Simulation summary

Crystal	Space group	Case	Functional	Result
Al4P3As	P-4m2, No. 115	ε_biax = -1% in the (001) plane	DFT (PBEsol)	strain energy 1.633 meV atom⁻¹; avg. in-plane stress (+ = tension) -1.254 GPa
hexagonal tungsten disilicide	-	uniaxial strain ε = +1% along [1-100]	DFT-LDA	strain energy 1.563 meV atom⁻¹; axial stress under uniaxial loading (tensile positive) 3.857 GPa